DFT results

Task: estimate the DFT-PBEsol result for iron on the nickel site in Ga2NiCo2IrMn2 (P-4m2) (site fraction 1/4).
Answer: energy of substitution 0.40 eV